{"compound": "Cs2NaAgF6", "space_group": "I4/mmm", "method": "AM05", "remark": "doubtful: it includes the strain energy of another functional's geometry", "enthalpy of mixing ΔH_mix from the I4/mcm end members CsAgF3 and CsNaF3 [meV per atom]": -148.9}